Compound & Space group & Method & Remark & Optical absorption edge at 1 μm⁻¹ (direct transitions only) [eV] & Computed E_onset − E_g [eV] & Optical absorption edge at 10 μm⁻¹ (direct transitions only) [eV] & 589 nm absorption coefficient due to k-conserving transitions [per μm] & Ideal solar cell efficiency η (thickness L = 0.5 μm, direct absorption) [%] \\
\hline
CaSr4F10 & I4/m & r²SCAN shifted to the HSE06 gap & - & 9.21 & 0.15 & 9.74 & 0.00 & 0.0 \\
Ga2Sr4O7 & P2_1/c & r²SCAN shifted to the HSE06 gap & - & 4.83 & 0.04 & 5.73 & 0.00 & 0.0 \\
rubidium metatitanate & Cmce & r²SCAN shifted to the HSE06 gap & - & 5.68 & 0.07 & 5.81 & 0.00 & 0.0 \\
CsTl2FeCl5 & I4/mcm & r²SCAN+U+rVV10 shifted to the HSE06 gap & - & 3.90 & 0.39 & 5.23 & 0.00 & 0.2 \\
FeAgTl2F6 & R-3 & r²SCAN+U shifted to the HSE06 gap & - & 3.87 & 0.27 & 4.68 & 0.00 & 0.2 \\
K2AtCl & R-3m & r²SCAN shifted to the HSE06 gap+SOC & - & 3.29 & 0.16 & 5.03 & 0.00 & 2.2 \\
C9H7NS2 & P2_1/c & r²SCAN+rVV10 shifted to the HSE06 gap & - & 3.64 & 0.00 & 3.69 & 0.00 & 0.8 \\
NaSrFeF6 & P212121 & r²SCAN+U shifted to the HSE06 gap & - & 6.37 & 1.03 & 6.61 & 0.00 & 0.0 \\
Pb2BaCs3F9 & P-3m1 & r²SCAN shifted to the HSE06 gap+SOC & - & 4.28 & 0.01 & 5.14 & 0.00 & 0.0 \\
AlTaO4 & P21/c & r²SCAN shifted to the HSE06 gap & - & 4.16 & 0.16 & 5.40 & 0.00 & 0.0 \\
Bi2YRb3S6 & C2/m & r²SCAN+rVV10 shifted to the HSE06 gap & - & 3.26 & 0.51 & 3.35 & 0.00 & 2.4 \\
ReRb2H9 & P-62m & r²SCAN shifted to the HSE06 gap & - & 6.41 & 0.19 & 6.50 & 0.00 & 0.0 \\
LaBa2F7 & Cm & r²SCAN shifted to the HSE06 gap & - & 8.28 & 0.02 & 8.82 & 0.00 & 0.0 \\
AcSm2Cs3Se6 & C2/m & r²SCAN+rVV10 shifted to the HSE06 gap & 4f levels left out & 3.19 & 0.41 & 3.36 & 0.00 & 2.6 \\
LiTlThSe3 & Cmcm & r²SCAN+rVV10 shifted to the HSE06 gap & - & 3.17 & 0.56 & 3.39 & 0.00 & 2.8 \\
Bi2CaF12 & P-1 & r²SCAN+rVV10 shifted to the HSE06 gap & - & 5.03 & 0.03 & 5.30 & 0.00 & 0.0 \\